DFT results

Calculations on intermetallic LaZn₂Sn₂ [Cmcm] with DFT (r2SCAN) yield a mean Bader basin volume (La) of 23.4 Å³, a mean Bader basin volume (Zn) of 16.6 Å³ and a mean Bader basin volume (Sn) of 30.4 Å³.

Calculations on MgMnB₁₄ (magnesium manganese boride) [Imma] with DFT (r2SCAN) yield a mean Bader basin volume (Mg) of 5.8 Å³, a mean Bader basin volume (Mn) of 8.4 Å³ and a mean Bader basin volume (B) of 7.9 Å³.

With r2SCAN+rVV10, we obtain for C₁₆H₁₄F₂N₂O₂ [P1̄] a mean Bader basin volume (C) of 9.7 Å³, a mean Bader basin volume (H) of 5.9 Å³, a mean Bader basin volume (O) of 17.5 Å³, a mean Bader basin volume (N) of 12.7 Å³ and a mean Bader basin volume (F) of 14.4 Å³.

Calculations on DyCo₄B₄ (dysprosium cobalt boride) [P4₂/nmc] with DFT (r2SCAN) yield a mean Bader basin volume (Dy) of 13.2 Å³, a mean Bader basin volume (Co) of 10.1 Å³ and a mean Bader basin volume (B) of 8.1 Å³.

Calculations on intermetallic FeNi₄Ru [P1̄] with DFT (r2SCAN) yield a mean Bader basin volume (Fe) of 10.3 Å³, a mean Bader basin volume (Ni) of 11.0 Å³ and a mean Bader basin volume (Ru) of 14.1 Å³.

Calculations on RbCr(CO₃)₂ [R3̄] with r2SCAN+U yield a mean Bader basin volume (Rb) of 26.1 Å³, a mean Bader basin volume (Cr) of 7.8 Å³, a mean Bader basin volume (C) of 3.1 Å³ and a mean Bader basin volume (O) of 14.2 Å³.

With DFT (r2SCAN), we obtain for MgMnAl9 [P63/mmc] a mean Bader basin volume (Mg) of 10.0 Å³, a mean Bader basin volume (Mn) of 30.6 Å³ and a mean Bader basin volume (Al) of 16.9 Å³.

With DFT (r2SCAN), we obtain for NiRhSn2 [P-3m1] a mean Bader basin volume (Ni) of 14.1 Å³, a mean Bader basin volume (Rh) of 19.4 Å³ and a mean Bader basin volume (Sn) of 19.4 Å³.

Calculations on intermetallic Sc₅HfGa₆ [Immm] with DFT (r2SCAN) yield a mean Bader basin volume (Sc) of 12.2 Å³, a mean Bader basin volume (Hf) of 18.0 Å³ and a mean Bader basin volume (Ga) of 23.9 Å³.

Calculations on LiSO₃F [C2/m] with r2SCAN+rVV10 yield a mean Bader basin volume (Li) of 3.2 Å³, a mean Bader basin volume (S) of 3.5 Å³, a mean Bader basin volume (O) of 17.4 Å³ and a mean Bader basin volume (F) of 14.2 Å³.

With DFT (r2SCAN), we obtain for intermetallic Sr₂NiPtZn₆ [Fm3̄m] a mean Bader basin volume (Sr) of 20.6 Å³, a mean Bader basin volume (Ni) of 16.0 Å³, a mean Bader basin volume (Pt) of 27.1 Å³ and a mean Bader basin volume (Zn) of 21.0 Å³.

Calculations on intermetallic Sc₄MgRh₂ [R3̄m] with DFT (r2SCAN) yield a mean Bader basin volume (Sc) of 13.1 Å³, a mean Bader basin volume (Mg) of 7.0 Å³ and a mean Bader basin volume (Rh) of 40.2 Å³.

With DFT (r2SCAN), we obtain for intermetallic Ba₃CaPt [Pm3̄m] a mean Bader basin volume (Ba) of 39.9 Å³, a mean Bader basin volume (Ca) of 85.0 Å³ and a mean Bader basin volume (Pt) of 43.5 Å³.

With DFT (r2SCAN), we obtain for intermetallic Mg₄NiPt₁₅ [P4/mmm] a mean Bader basin volume (Mg) of 4.9 Å³, a mean Bader basin volume (Ni) of 10.0 Å³ and a mean Bader basin volume (Pt) of 18.0 Å³.

With DFT (r2SCAN), we obtain for ZrNbSi [I4/mmm] a mean Bader basin volume (Zr) of 15.5 Å³, a mean Bader basin volume (Nb) of 16.3 Å³ and a mean Bader basin volume (Si) of 22.5 Å³.

With DFT (r2SCAN), we obtain for Zr₂CN [R3̄m] a mean Bader basin volume (Zr) of 11.4 Å³, a mean Bader basin volume (C) of 14.3 Å³ and a mean Bader basin volume (N) of 13.2 Å³.